Computed values

With vdW-DF3-opt2, we obtain for Co incorporated on the Ru sublattice in Hf2RuSi2 (space group C2/m) (1 in 6) an electronic density of states near the Fermi level (within about 0.4 eV) of 0.514 states/eV per atom.
With DFT-PBEsol, we obtain for MnCo5Zn2 (100) (space group I4/mmm) (8.0 Å film) an electron work function of 4.9 eV.